Simulation summary

Crystal; Symmetry; Case; Functional; Result; measured
rhombohedral Ti2InC; R3m; -; HSE06; computed electronic band gap 0.00 eV; Ti2InC (P63/mmc): band gap = 0 eV (a metal, no gap)
zinc blende CdTe; F-43m; at 3 gigapascals; HSE06; computed direct gap Eg,dir 1.751 eV; CdTe (F-43m) at ambient pressure: band gap = 1.56 eV (0 K)
ScVF6; Fm-3m; -; r2SCAN; "crystallographic density Dx 2.847 g/cm3; average nearest-neighbor distance 1.939 Å; lattice parameter a 7.882 Å; mean separation ⟨d⟩ between vanadium and its 6 closest neighbors 1.929 Å; mean separation ⟨d⟩ between scandium and its 6 closest neighbors 2.012 Å"; -
rhombohedral MgHfN2; R-3m; -1.5% [0001] uniaxial strain; PBEsol on HSE06 bands + spin-orbit coupling; "mean mobility of electrons over crystal directions at 300 K 299.7 cm²/(V s); electron mobility parallel to the applied stress at 300 K 291.0 cm²/(V s); average electron mobility perpendicular to the stress at 300 K 304.1 cm²/(V s); p-type carrier mobility at 300 K (orientational average) 51.33 cm²/(V s); longitudinal hole mobility μh (along the stress, T = 300 K) 89.44 cm²/(V s); mean transverse hole mobility μh (⊥ loading axis, T = 300 K) 32.27 cm²/(V s)"; -